First-principles data

1. SrAg2Al2 in I4/mmm: WC formation energy -0.3 eV/atom